First-principles data

According to r2SCAN+rVV10, the (1 0 1) surface of NO2 (nitrogen dioxide) [Pnma] has a surface energy per unit area of 0.11 J/m^2.